Computed values

With RPBE, we obtain for a (0001)-oriented Co5Al4P2 surface [No. 164] (slab: large) an adsorption energy of COOH calculated with the RPBE functional of 0.37 eV.

With DFT (r2SCAN), we obtain for a (011)-oriented Th2MoN3 surface [No. 71] a γ_surf of 1.86 J/m^2.

Calculations on a (0001)-oriented Ag4Cd2Al3 surface [No. 194] with DFT (r2SCAN) yield a workfunction of 4.28 eV.

With DFT (r2SCAN), we obtain for Hg3ScHf5N5 [No. 156] a cell volume per atom of 14.8 Å³ per atom.

With DFT (r2SCAN), we obtain for LaSc12Zr3N16 [I4/mmm] a B0 of 213 GPa.

With r2SCAN+rVV10, we obtain for Li7BiS2 [No. 139] a cell volume per atom of 16.7 Å³ per atom.

With DFT (r2SCAN), we obtain for LaB2C [No. 51] a B0 of 138 GPa.

With DFT (r2SCAN), we obtain for LaY2Ag3F12 [No. 143] a crystal density of 5.96 g cm⁻³, an energy above the convex hull of competing phases of 9 meV per atom and an atomization energy per atom of 5.10 eV per atom.